Task: estimate the GGA-PBE result for WTi (Pm-3m) (biaxially strained by +0.5% in the (001) plane).
Answer: volume 16.1 Å³ per atom

Task: estimate the SevenNet-0 (machine-learned potential) result for MoTiNb2Ta2N6 (P-6).
Answer: formation energy -0.86 eV per atom